{"formula": "transition state of the gas-phase reaction Ru(C2H5)Cp(CO) + HOSiH2OSiH2OH → RuH(OSiH2OSiH2OH)(C2H5)Cp(CO)", "case": "singlet path; second reactant: a molecular model of a pair of neighbouring silanols; surface modeled: silica", "xc": "ωB97X-D3(BJ)", "modulus of the imaginary frequency ω‡ [1/cm]": 1162, "sum of Hirshfeld charges on the atoms of the first reactant [e]": 0.29}
{"formula": "gas-phase transition state leading from Rh(CH2CHCH2)(CO) and NH3 to the oxidative-addition product RhH(CH2CHCH2)(NH2)(CO)", "case": "singlet reaction channel", "xc": "ωB97X-D3(BJ)", "modulus of the imaginary frequency ω‡ [1/cm]": 837, "sum of Hirshfeld charges on the atoms of the first reactant [e]": 0.15}
{"formula": "transition state of the gas-phase abstraction Ni(acac)2 + H → Ni(CH3C(O)CHC(CH2)O)(acac) + H2", "case": "quartet path; acac: acetylacetonate", "xc": "ωB97X-D3(BJ)", "modulus of the imaginary frequency ω‡ [1/cm]": 1499, "sum of Hirshfeld charges on the atoms of the first reactant [e]": 0.00, "α minus β electron population on the first reactant's atoms": 2.54}
{"formula": "transition state of the gas-phase ligand exchange RuOF4 + SiH3N(CH3)2 → RuO(N(CH3)2)F3 + SiH3F", "case": "singlet reaction channel", "xc": "ωB97X-D3(BJ)", "modulus of the imaginary frequency ω‡ [1/cm]": 197, "sum of Hirshfeld charges on the atoms of the first reactant [e]": -0.12}
{"formula": "transition state of the gas-phase reaction CoCp(CO) + Si(OH)(OSiH3)3 → CoH(OSi(OSiH3)3)Cp(CO)", "case": "triplet path; second reactant: a molecular model of a lone silanol; surface modeled: silica", "xc": "ωB97X-D3(BJ)", "modulus of the imaginary frequency ω‡ [1/cm]": 979, "sum of Hirshfeld charges on the atoms of the first reactant [e]": 0.28, "α minus β electron population on the first reactant's atoms": 2.02}
{"formula": "TS of the addition channel leading to Mo(OH)2I2 in the gas-phase reaction of MoO2I2 with H2", "case": "singlet reaction channel", "xc": "ωB97X-D3(BJ)", "modulus of the imaginary frequency ω‡ [1/cm]": 2090, "length of the extra molybdenum-hydrogen bond connecting the two reaction partners [Å]": 2.39, "Mayer bond order for the additional inter-reactant Mo-H bond": 0.19, "sum of Hirshfeld charges on the atoms of the first reactant [e]": -0.10}
{"formula": "transition state of the gas-phase ligand exchange NbBr5 + SiH3N(CH3)2 → Nb(N(CH3)2)Br4 + SiH3Br", "case": "singlet reaction channel", "xc": "ωB97X-D3(BJ)", "modulus of the imaginary frequency ω‡ [1/cm]": 134, "sum of Hirshfeld charges on the atoms of the first reactant [e]": 0.07}
{"formula": "transition state of the gas-phase abstraction Ir(MeCp)(chd) + CH3 → Ir(cyclo[CH2CHCHCHCHCH])(MeCp) + CH4", "case": "doublet path; chd: 1,3-cyclohexadiene", "xc": "ωB97X-D3(BJ)", "modulus of the imaginary frequency ω‡ [1/cm]": 1620, "sum of Hirshfeld charges on the atoms of the first reactant [e]": 0.04, "α minus β electron population on the first reactant's atoms": 0.47}
{"formula": "first-order saddle point along the gas-phase abstraction path from Zn(C2H5)2 + OH to Zn(CH3CH)(C2H5) + H2O", "case": "doublet-state reaction", "xc": "ωB97X-D3(BJ)", "modulus of the imaginary frequency ω‡ [1/cm]": 1420, "length of the extra zinc-oxygen bond connecting the two reaction partners [Å]": 2.03, "Mayer bond order for the additional inter-reactant Zn-O bond": 0.44, "sum of Hirshfeld charges on the atoms of the first reactant [e]": 0.22, "α minus β electron population on the first reactant's atoms": 0.95}
{"formula": "transition state of the gas-phase reaction Hf(CH3O)(MeCp)2(CH3) + SiH3OH → Hf(OSiH3)(CH3O)(MeCp)(CH3) + MeCpH", "case": "singlet path; second reactant: a molecular model of a lone silanol, in its smallest model; surface modeled: silica; MeCpH: 1-methylcyclopentadiene", "xc": "ωB97X-D3(BJ)", "modulus of the imaginary frequency ω‡ [1/cm]": 1197, "sum of Hirshfeld charges on the atoms of the first reactant [e]": 0.13}
{"formula": "transition state for conversion of TiI4 and H2O2 into Ti(OOH)I3 and HI by homogeneous vapor-phase protonolysis", "case": "singlet reaction channel", "xc": "ωB97X-D3(BJ)", "modulus of the imaginary frequency ω‡ [1/cm]": 537, "length of the extra iodine-hydrogen bond connecting the two reaction partners [Å]": 2.31, "Mayer bond order for the additional inter-reactant I-H bond": 0.23, "sum of Hirshfeld charges on the atoms of the first reactant [e]": -0.11}
{"formula": "gas-phase transition state leading from Ru(C6H6) and HI to the oxidative-addition product RuH(C6H6)I", "case": "along the triplet reaction path", "xc": "ωB97X-D3(BJ)", "modulus of the imaginary frequency ω‡ [1/cm]": 563, "sum of Hirshfeld charges on the atoms of the first reactant [e]": -0.12, "α minus β electron population on the first reactant's atoms": 1.81}
{"formula": "transition state of the gas-phase oxidative addition Rh(MeCp) + HI → RhH(MeCp)I", "case": "along the triplet reaction path", "xc": "ωB97X-D3(BJ)", "modulus of the imaginary frequency ω‡ [1/cm]": 518, "sum of Hirshfeld charges on the atoms of the first reactant [e]": -0.14, "α minus β electron population on the first reactant's atoms": 1.90}
{"formula": "transition state on the gas-phase abstraction pathway from SiHCl3 + O to SiCl3 + OH", "case": "along the triplet reaction path", "xc": "ωB97X-D3(BJ)", "modulus of the imaginary frequency ω‡ [1/cm]": 770, "sum of Hirshfeld charges on the atoms of the first reactant [e]": 0.09, "α minus β electron population on the first reactant's atoms": 0.39}
{"formula": "the transition state of the gas-phase ligand exchange Ru(Me-amd)2(CO)2 + SiH2Cl2 → Ru(Me-amd)Cl(CO)2 + SiH2ClN(C(CH3)(NCH3))(CH3)", "case": "singlet path; Me-amd: N,N'-dimethylacetamidinate", "xc": "ωB97X-D3(BJ)", "modulus of the imaginary frequency ω‡ [1/cm]": 99, "sum of Hirshfeld charges on the atoms of the first reactant [e]": 0.44}
{"formula": "transition structure for gas-phase silyl-group transfer between IrCl(CO)3 and SiH4 to form Ir(SiH3)(CO)3 and HCl", "case": "2-step reaction in the singlet state, step 1", "xc": "ωB97X-D3(BJ)", "modulus of the imaginary frequency ω‡ [1/cm]": 120, "length of the extra iridium-hydrogen bond connecting the two reaction partners [Å]": 1.80, "Mayer bond order for the additional inter-reactant Ir-H bond": 0.25, "sum of Hirshfeld charges on the atoms of the first reactant [e]": -0.01}